First-principles data

Crystal	Symmetry	Case	Functional	Remark	Result
cubic BN	-	F-on-N substitution, q = +1, 1 unpaired spin	r2SCAN	-	shortest F–B distance around F (×3) 1.74 Å; F–B distance (4th nearest B atom) 2.07 Å
the gas-phase abstraction Nb((CH3)3CN)(N(CH3)2)3 + H → Nb(CH3C(CH2)(CH3)N)(N(CH3)2)3 + H2	-	-	PBE0-D3(BJ)//ωB97X-D3(BJ)	the same calculation in ωB97M-V missed its lab check on transition metals' reaction enthalpies	molar reaction enthalpy ΔrH at T = 298 K 2.2 kJ mol⁻¹
hexagonal Zr5Sn3S	P63/mcm	-	r2SCAN	-	unit-cell parameter a 8.557 Å; c-axis lattice parameter 5.992 Å
PtO(acac)* → Pt(acac)* + O* on the Pt(111) surface	-	acac: acetylacetonate	r2SCAN+rVV10//rev-vdW-DF2	the same calculation in rev-vdW-DF2 missed its lab check	Ea from the adsorbed reactant 0.77 eV
gas-phase ion-pair dissociation e⁻ + C2HF → C2F⁺ + H⁻ + e⁻	-	parent molecule: fluoroacetylene	PBE0-D3(BJ)//ωB97X-D3(BJ)	not checked against measurements	minimum energy thermochemically required for the reaction at 0 K 16.07 eV
a-TiO2 with a surface OH coverage of 4.1 per nm²	-	bis(ethylcyclopentadienyl)ruthenium adsorbed on a full inhibitor layer of 3-hexyne (bound by hexyne + H* → C6H11*; 2.7 per nm²), 1.46 nm² supercell, gas pressure 10 Pa	transition-state theory on optB88-vdW//r2SCAN+rVV10	not checked against measurements; one patch of a glass that a learned potential made; with estimated vibrations	log10 θ_mol,eq (fractional, non-reactive) at 250 °C -6.4
hydroxylated (-111) face of monoclinic-phase HfO2 with singly coordinated OH at 2.3 nm⁻² and bridging OH at 2.3 nm⁻²	-	band of the Mo-C stretch of C bonded to Mo and O (one mode per cell) at the reacting site after the step Mo(CO)6 → Mo(CO)5* + CO, cell area 1.3 nm²	rev-vdW-DF2	such values missed their lab check in r2SCAN+rVV10; the product may have lower forms	harmonic vibrational frequency 472 1/cm
initially unpassivated NiAl(110) with oxygen adsorbed to an areal density of 8.7 atoms/nm²	-	removal of one surface atom as Ni(g), 0.92 nm² surface cell	rev-vdW-DF2//r2SCAN+rVV10	not checked against measurements; a rebuilt layer, which a real surface needn't reach; an upper bound; r2SCAN+rVV10's magnetism here may be an artefact	energy required for removal at the least strongly held site found, any ligands being taken from the surface 4.57 eV
isolated Au adatom on H-covered Si(111) (H bound 1:1 to the top-layer Si atoms)	-	-	rev-vdW-DF2	the same calculation in r2SCAN+rVV10 missed its lab check on metal adatoms; it has partly or wholly broken a bond of the surface	adatom binding energy relative to the free atom (negative = bound) -1.375 eV
wurtzite GaN with 4.17% B on the cation sublattice	-	(0001)-oriented film at -1% biaxial strain, single Ga46B2N48 special quasirandom structure, monodomain	r2SCAN+rVV10	not checked against measurements	elastic stiffness constant C11 392 GPa; elastic stiffness constant C12 154 GPa; elastic stiffness constant C13 105 GPa; elastic stiffness constant C33 435 GPa; elastic stiffness constant C44 99 GPa
NO2 adsorbed on bare Cu(111)	-	coverage 1.14 per nm², intact	vdW-DF2	the same calculation in r2SCAN+rVV10 missed its lab check	E_ads (negative for stable adsorption) -1.51 eV
gas-phase electron-impact dissociative ionization SeF3 + e⁻ → F⁺ + SeF2 + 2e⁻	-	-	B2GP-PLYP-D3(BJ)//ωB97X-D3(BJ)	not checked against measurements	minimum energy thermochemically required for the reaction at 0 K 20.02 eV
gas-phase reaction AlH(CH3)I → AlI + CH4	-	-	PBE0-D3(BJ)	not checked against measurements	enthalpy change for the reaction at 298 K 61.2 kJ mol⁻¹; entropy of reaction at 298 K and 1 bar 99 J/(mol K)
gas-phase dissociation IrCp(CO)(PH3)⁻ → IrCp(CO)⁻ + PH3	-	-	ωB97M-V//ωB97X-D3(BJ)	not checked against measurements; the ion is at best metastable; a dipole-bound anion wouldn't show in this basis	dissociation energy at 0 K 0.69 eV
B atom adsorbed on the Si-terminated (112) surface of tetragonal WSi2	-	-	rev-vdW-DF2	an adsorbed atom has sunk below the surface	minimum bond length from adsorbed-species boron to surface silicon 2.01 Å; minimum bond length from adsorbed-species boron to surface tungsten 2.45 Å
gas-phase reaction of RhCl(PF3) with H2O giving the oxidative-addition product RhH(OH)Cl(PF3)	-	-	ωB97M-V//ωB97X-D3(BJ)	this method missed its lab check on activation energies	enthalpy of activation at 298 K (singlet pathway, from separated reactants) 34.2 kJ mol⁻¹
interstitial F at the coincidence interface of tetragonal WSi2(110) with Ti-terminated TiN(111)	-	one solute atom per 0.71 nm², matched at 4:9 surface cells, rotated by 0.2°, TiN strained by 1.2% and 0.4%	RPBE	the same calculation in r2SCAN missed its lab check; an idealized interface, with no sites tried inside the TiN; the conductor would break within itself first	Rice-Wang change in cleavage work per impurity atom (negative when embrittling), impurity left on the TiN side of the cleaved interface -4.04 eV
the Σ3 (11-1)/(-1-15)[1-10] asymmetric tilt grain boundary in diamond-cubic C	-	-	RPA	not checked against measurements; a coarse k-mesh; a lower structure may exist; the boundary was relaxed in a higher electronic state	σGB (grain boundary energy) 3.615 J m-2
monoclinic ZrO2	P21/c	Si on Zr's site, charge -1, spin 1/2, about C1 symmetry, nucleus: O with 1 Si at 1.67 Å and 2 Zr at 2.12 to 2.20 Å, 1.67 Å from the atom with the most spin	HSE06	-	smallest-magnitude principal value of the ¹⁷O hyperfine tensor -41.0 MHz; ¹⁷O principal hyperfine coupling constant (middle by magnitude) -41.9 MHz; largest-magnitude principal value of the ¹⁷O hyperfine tensor -69.6 MHz; core spin-polarisation contribution to A_iso(¹⁷O) 6.74 MHz
amorphous oxide of In and Zn in the atomic ratio 1:2	-	O atom (bonded to 3 In and 2 Zn; to 2 In and 2 Zn without the defect; 3.06 Å from the defect) at an O vacancy (charge 0; the missing O was bonded to 2 In and 3 Zn; nearest metals Zn at 2.0 Å, In at 2.0 Å, Zn at 2.1 Å, In at 2.2 Å and Zn at 2.5 Å)	r2SCAN	not checked against measurements; a learned potential made the glass; it may ionize in a larger cell; with the core hole its sign may differ	initial-state O 1s core-level shift (CLS) from the mean O binding energy in the defect-free film -0.23 eV; initial-state O 1s core-level binding energy shift relative to the same atom in the defect-free structure -0.02 eV
Co–Y pair (neutral atoms, isolated)	-	lowest state identified, atoms colliding head-on, vs. initial relative kinetic energy	scalar-relativistic PBE0	not checked against measurements	distance of closest approach r0 at E = 1 eV 1.615 Å; distance of closest approach r0 at E = 3 eV 1.534 Å; distance of closest approach r0 at E = 10 eV 1.393 Å; distance of closest approach r0 at E = 30 eV 1.218 Å; distance of closest approach r0 at E = 100 eV 0.995 Å; distance of closest approach r0 at E = 300 eV 0.796 Å
the gas-phase dissociative ionization e⁻ + CrO2Me2 → CrO2Me + CH3⁺ + 2 e⁻	-	-	CCSD(T)//ωB97X-D3(BJ)	not checked against measurements; some of this molecule's thresholds have a large triples correction	minimum energy thermochemically required for the reaction at 0 K 12.39 eV
the reaction Ir(MeCp)(chd)* → Ir(cyclo[CH2CHCHCHCHCH])(MeCp)* + H* on Ir(111) precovered with 5.0 O per nm²	-	1.61 nm² cell, chd: 1,3-cyclohexadiene	harmonic transition-state theory on rev-vdW-DF2	this method missed its lab check on clean surfaces' barriers; may be too fast, as any rise to the separated fragments isn't counted	log10(kf/s⁻¹) at 200 °C 9.7; log10(kf/s⁻¹) at 300 °C 10.3; log10(kf/s⁻¹) at 400 °C 10.8
MoO2(C2H5)Cl(a) → MoO2Cl(a) + C2H5(a) on the molybdenum (110) surface	-	-	RPBE//rev-vdW-DF2	this method puts whole depositions too far uphill	reaction energy relative to isolated adsorbed species, without coadsorbate interactions -0.38 eV
an extra Ru atom in amorphous HfAl2O5	-	charge +1, Fermi level at mid-gap, mean over cells' lowest sites	PBEsol on r2SCAN geometries	not checked against measurements; a learned potential made the glass; the glass settled further in some cells	solution energy with bulk ruthenium as the reference state 3.51 eV; solution energy relative to an isolated Ru atom -4.25 eV
HfSiO4	I41/amd	vacancy of O next to a vacancy of O, charge -3, spin 1/2, about C1 symmetry, nucleus: O with 1 Si at 1.63 Å and 2 Hf at 2.11 to 2.19 Å, 2.19 Å from the atom with the most spin	DD-PBE0 on HSE06 geometries	-	isotropic ¹⁷O hyperfine constant A_iso -4.87 MHz; ¹⁷O dipolar hyperfine coupling T (A∥ = a_iso + 2T) -1.99 MHz; ¹⁷O quadrupole coupling constant -3.81 MHz; site spin magnetisation (Voronoi-cell integration) 0.050 electrons
Al2O3 on InGaZnO4 (both amorphous)	-	O vacancy with added NH (charge +2; 1.4 Å into the amorphous InGaZnO4 from the interface; nearest its centre are N at 1.4 Å, H at 1.4 Å and O at 1.8 Å) in a stack	PBEsol on HSE06 geometries	atoms' shifts narrowly missed their lab check; one small model of the interface; includes a wider rearrangement of the stack; the passivant doesn't stay bonded at the defect	mean initial-state O 1s core-electron binding energy shift (ΔCEBE) induced by the defect on 2 atoms lying 3.7 Å from its centre, the higher in value of 2 classes at that radius 0.47 eV; defect-induced Al 2p BE shift in the initial-state approximation (one atom, 3.7 Å from the defect center) 1.26 eV; defect-induced Al 2p BE shift in the initial-state approximation (one atom, 3.8 Å from the defect center) 1.05 eV; defect-induced In 3d BE shift in the initial-state approximation (one atom, 4.4 Å from the defect center) 0.46 eV
bare (110) face of tungsten	-	reaction MoCl5 → MoCl4* + Cl* at a full inhibitor layer of pyridine (bound by pyridine → C5H4N* + ½ H2; 4.7 per nm²), 1.48 nm² supercell	optB88-vdW//r2SCAN+rVV10	not checked against measurements; the inhibitors move aside, over an unknown barrier; the top may be a constrained point on the way into the layer	transition-state energy relative to the separated reactants -1.19 eV; TS energy on the inhibited surface relative to that on the uninhibited surface, each at its best site 4.80 eV
amorphous In-Ga-Zn oxide (In:Ga:Zn = 2:1:2)	-	In atom (bonded to 6 O; 3.64 Å from the defect) at interstitial H (charge -1; as H on metal; nearest metals In at 1.8 Å, Zn at 1.8 Å, In at 3.0 Å, Zn at 3.1 Å and Zn at 3.2 Å)	r2SCAN	such values missed their lab check, which had only other elements; a learned potential made the glass; usually not the lowest form at this charge	C_Q (e²qQ/h) of ¹¹⁵In 186 MHz; electric field gradient asymmetry parameter 0.77
amorphous InGaZnO4 (cooled at 270 K/ps)	-	O atom (bonded to 3 In and 1 Ga; 3.53 Å from the defect) at an O vacancy (charge 0; the missing O was bonded to 1 In, 1 Ga and 1 Zn; nearest metals Zn at 1.3 Å, Ga at 2.0 Å, In at 2.4 Å, Ga at 3.2 Å and Ga at 3.5 Å)	r2SCAN	such values missed their lab check; a learned potential made the glass	¹⁷O quadrupolar coupling constant C_Q 2.93 MHz; electric field gradient asymmetry parameter 0.65
amorphous Al2O3 with 7.2 OH per nm²	-	reaction Mo(C6H6)2 → Mo(C6H6)* + C6H6 at a full inhibitor layer of acetic acid (bound by AcOH + OH* → C2H3O2* + H2O; 5.4 per nm²), less one molecule per cell,, 1.11 nm² cell	optB88-vdW//r2SCAN+rVV10	not checked against measurements; a lower path may exist; a structure isn't fully relaxed; an unconfirmed saddle; one patch of a glass that a learned potential made; the reference layer relaxed to a lower form; the slab has a lower form	transition-state energy relative to the separated reactants 0.63 eV; TS energy on the inhibited surface relative to that on the uninhibited surface, each at its best site 0.01 eV
CH3CCH/Ru(10-15) adsorption system	-	-	rev-vdW-DF2	-	change in zero-point energy upon adsorption -0.02 eV; net charge of the adsorbed species by Bader analysis -0.64 e; ΔΦ (after minus before adsorption) at one adsorbate per 1.35 nm² -0.26 eV; highest unscaled harmonic adsorbate frequency ω_max 3013 1/cm